Calculated properties

Calculations on an O atom (bonded to 1 In and 2 Ga; 2.53 Å from the defect) at interstitial H (charge -1; as H on metal; nearest metals In at 1.7 Å, Ga at 2.9 Å, In at 3.0 Å, In at 3.4 Å and In at 3.4 Å) in amorphous indium gallium zinc oxide with an atomic ratio of In:Ga:Zn = 3:1:2 with r2SCAN meta-GGA (remark: not checked against measurements; a learned potential made the glass; usually not the lowest form at this charge; without the cell's charged background, about 0.2 eV higher per unit of positive charge; with the core hole its sign may differ) yield an initial-state O 1s binding-energy shift (relative to its element's mean in the defect-free film) of 0.45 eV and an initial-state O 1s binding-energy shift (relative to the same atom without the defect) of -0.10 eV.
With r2SCAN meta-GGA, we obtain for an O atom (bonded to 1 In, 1 Ga and 2 Zn; 3.26 Å from the defect) at an O vacancy holding one H (charge -1; as H on metal; the missing O was bonded to 2 Ga and 2 Zn; nearest metals Zn at 2.0 Å, Ga at 2.0 Å, Zn at 2.0 Å, Ga at 2.4 Å and Zn at 3.3 Å) in InGaZnO4 with an amorphous structure (remark: not checked against measurements; a learned potential made the glass; metals trap two of the electrons, and in HSE06 such forms are almost never as stable as charge +1; without the cell's charged background, about 0.2 eV higher per unit of positive charge; with the core hole its sign may differ) an initial-state O 1s binding-energy shift (relative to its element's mean in the defect-free film) of 0.07 eV and an initial-state O 1s binding-energy shift (relative to the same atom without the defect) of -0.05 eV.
Calculations on an O atom (bonded to 1 In, 1 Ga and 1 Zn; 2.82 Å from the defect) at an O vacancy holding one H (charge +1; as H on metal; the missing O was bonded to 1 In and 3 Zn; nearest metals In at 2.0 Å, Zn at 2.1 Å, Zn at 2.2 Å, Zn at 2.7 Å and Zn at 3.2 Å) in amorphous indium gallium zinc oxide with an atomic ratio of In:Ga:Zn = 3:1:1 with r2SCAN meta-GGA (remark: not checked against measurements; a learned potential made the glass; without the cell's charged background, about 0.2 eV higher per unit of positive charge; with the core hole its sign may differ) yield an initial-state O 1s binding-energy shift (relative to its element's mean in the defect-free film) of 0.37 eV and an initial-state O 1s binding-energy shift (relative to the same atom without the defect) of 0.15 eV.
With r2SCAN meta-GGA, we obtain for an O atom (bonded to 2 In and 2 Ga; 3.91 Å from the defect) at an O vacancy holding one H (charge -1; as H on metal; the missing O was bonded to 1 In, 1 Ga and 1 Zn; nearest metals Zn at 1.5 Å, Ga at 1.6 Å, In at 2.4 Å, Ga at 3.1 Å and Zn at 3.3 Å) in amorphous indium gallium zinc oxide with an atomic ratio of In:Ga:Zn = 1:3:2 (remark: not checked against measurements; a learned potential made the glass; the structure isn't a minimum in HSE06; metals trap two of the electrons, and in HSE06 such forms are almost never as stable as charge +1; without the cell's charged background, about 0.2 eV higher per unit of positive charge; with the core hole its sign may differ) an initial-state O 1s binding-energy shift (relative to its element's mean in the defect-free film) of 0.38 eV and an initial-state O 1s binding-energy shift (relative to the same atom without the defect) of -0.04 eV.